Simulation summary

r2SCAN run on Fe2Ni2Cu in No. 12 finished: net magnetization = 1.4 μB/atom
r2SCAN run on Sr3CaCu4O8 in No. 47 finished: net magnetization = 0.0 μB/atom
r2SCAN run on Mg30ZnNbO32 in No. 123 finished: net magnetization = 0.0 μB/atom
r2SCAN+U run on NiSbF5 in No. 2 finished: net magnetization = 0.0 μB/atom
r2SCAN run on V6W5Cr in Immm finished: net magnetization = 0.0 μB/atom
r2SCAN+rVV10 run on Rb2YNpS4 in No. 10 finished: net magnetization = 0.0 μB/atom
r2SCAN run on MoMnGa in No. 107 finished: net magnetization = 0.0 μB/atom
r2SCAN run on NiPd6Pt in No. 123 finished: net magnetization = 0.4 μB/atom
r2SCAN+rVV10 run on RaIrCl6 in C2/c finished: net magnetization = 0.0 μB/atom
r2SCAN run on K2Am3O6 in C2/m finished: net magnetization = 1.5 μB/atom
r2SCAN run on PuSnO in P4/nmm finished: net magnetization = 1.6 μB/atom
r2SCAN+U run on Rb2KPuF6 in P21/c finished: net magnetization = 0.5 μB/atom